SrAuSb in P-6m2, +1.6% uniaxial strain along [11-20], other dimensions held | MACE-MPA-0 (machine-learned potential) | strain-induced change in total energy 2.231 meV/atom | tension-positive uniaxial stress 1.520 GPa